First-principles data

GFN1-xTB (tight binding) predicts that hexagonal diamond (carbon) has a bulk modulus of 529 GPa. When C (diamond) is measured, the bulk modulus is 443 GPa (isothermal).

MACE-MPA-0 (machine-learned potential) predicts that KSrSb [P63/mmc] has a bulk modulus of 23 GPa.

PET-OMat-S (machine-learned potential) gives VRuCoSi3 [Pmm2] a bulk modulus of 169 GPa.

HSE06 hybrid DFT predicts that CsYbBr3 [Pm-3m] has a bulk modulus of 23 GPa.

DFT (PBEsol) gives ScIn2Ga2N5 [Imm2] a bulk modulus of 155 GPa.

DFT (PBEsol) gives V5MnCo4 [P4/mmm] a bulk modulus of 233 GPa.

r2SCAN meta-GGA predicts that LiNbRhIn [F-43m] has a bulk modulus of 149 GPa.

PET-OMat-S (machine-learned potential) gives Cs2TiClBr5 [I4mm] a bulk modulus of 8 GPa.

SevenNet-0 (machine-learned potential) gives MgTi3Co4 [R-3m] a bulk modulus of 120 GPa.

PET-OMat-S (machine-learned potential) gives RbCd4P2As [R-3m] a bulk modulus of 36 GPa.

DFT (PBEsol) predicts that K2CdGeO4 [I-4] has a bulk modulus of 50 GPa.

BLYP predicts that rock salt aluminium phosphide [Fm-3m] has a bulk modulus of 79 GPa. As measured, AlP (F-43m) has a bulk modulus of 95 GPa.

r2SCAN meta-GGA gives SrPbTeO6 [P312] (in the unit cell of SrSnTeO6) a bulk modulus of 114 GPa.

r2SCAN meta-GGA predicts that Sc2Ti2BiSb [I4mm] has a bulk modulus of 91 GPa.

r2SCAN meta-GGA gives trimanganese silicide [Pm-3m] a bulk modulus of 63 GPa.

PET-OMat-S (machine-learned potential) gives SrIrNi [Imma] a bulk modulus of 111 GPa.